First-principles data

r2SCAN+rVV10 gives F-substituted β-Si₃N₄(101̄0) (1.5 N nm⁻² removed from the bare surface, 3 F added per N removed) (1.32 nm² slab cell) (remark: a rebuilt layer, which a real surface needn't reach; from a provisional projection) a mean ICOHP of the intact back bonds to N before the modification (surface Si bonded to 1 F of the added atoms) of -8.17 eV and a mean ICOHP of the intact back bonds to N after the modification (surface Si bonded to 1 F of the added atoms) of -8.58 eV.
r2SCAN+rVV10 predicts that GaN(0001) with every outermost Ga singly capped (OH:H₂O = 3:1), following OH → F ligand exchange at 1.0 nm⁻² (1.05 nm² slab cell) (remark: from a provisional projection; the polar slab has an unscreened field; the starting surface has a lower form) has a mean ICOHP of the intact back bonds to N before the modification (surface Ga bonded to 1 F of the added atoms) of -5.59 eV and a mean ICOHP of the intact back bonds to N after the modification (surface Ga bonded to 1 F of the added atoms) of -5.79 eV.